Computed values

- Al2O5Zn2 (Ima2, no. 46): r2SCAN+D3(BJ) heat of formation -2.48 eV per atom
- Al6HfY (P-6m2, no. 187): hybrid DFT (HSE06) (remark: doubtful: it includes the strain energy of another functional's geometry) heat of formation -0.40 eV per atom
- SrNiGe3 (I4mm): DFT-PBEsol heat of formation -0.53 eV per atom
- BaNbO8P2 (C2/m, no. 12): DFT-PBEsol heat of formation -2.62 eV per atom
- GeMn2Pd (P4/mmm, no. 123): MS-B86bl heat of formation -0.28 eV per atom
- LaNiPtGa (R3m): DFT (r2SCAN) heat of formation -0.80 eV per atom
- BaGaNiZn (R3m, no. 160): GAM heat of formation -0.06 eV per atom
- BaCu2GaS4 (I-42m, no. 121): TPSS (remark: doubtful: it includes the strain energy of another functional's geometry) heat of formation -0.82 eV per atom
- CuSiAsS (R3m): WC (remark: doubtful: it includes the strain energy of another functional's geometry) heat of formation -0.29 eV per atom
- AlInN4Sc2 (P4mm, no. 99): DFT-PBEsol heat of formation -1.24 eV per atom
- HgIn4P4Se (R3m, no. 160): WC (remark: doubtful: it includes the strain energy of another functional's geometry) heat of formation -0.24 eV per atom
- AuLiPt4Rh6 (I4/mmm, no. 139): AM05 (remark: doubtful: it includes the strain energy of another functional's geometry) heat of formation -0.01 eV per atom